With r2SCAN ΔSCF on r2SCAN+rVV10 geometries, we obtain for a surface Hf atom (bonded to 6 O, and to Cl of the adsorbate; 1.2 Å below the adsorbate-free surface's top heavy atom; one of 5 alike) beside reacted Si2Cl6 (split into Cl4Si2 (on Hf and O) and 2 × Cl (on Hf)) on clean m-HfO<sub>2</sub>(-111) (0.76 nm⁻² coverage) (remark: its lab check passed, but had no case like this; its calibration, in a metal, may not carry over; other products may be lower; less sure for a transition metal in a compound) a Hf 4f7/2 core ionization energy (relative to the vacuum level of the surface with no adsorbate, calibrated using one experimental peak) of 21.71 eV.